Computed values

Crystal; Theory; Remark; Result
1L SnSe2 on a Rh (111) electrode; r2SCAN+rVV10; the sheet didn't stay whole; "ideal work of separation (unrelaxed) 5.020 J m⁻²; vertical separation dz at the interface 1.872 angstrom; WF of the contact 5.263 eV; vacuum level with the sheet relative to that without it -0.160 eV"
I4/mmm Na2HgO2 (001)/I-42d CuBSe2 (103) interface; r2SCAN+rVV10 with HSE06 band edges; -; "Ev(film) - Ev(substrate) -0.50 eV; Ec(film) - Ec(substrate) -0.05 eV"
Fm-3m LiH (100)/P4/nmm NaMgAs (001) junction; r2SCAN+rVV10; -; "interfacial work of separation 0.33 J m⁻²; shortest interatomic distance across the interface 2.49 angstrom; interfacial dipole energy 0.39 eV"
1L-InSe/1L-MoSeTe; r2SCAN+rVV10 with HSE06 band edges; this method failed a lab check: barrier for holes; Ev(bottom layer) - Ev(top layer) 1.414 eV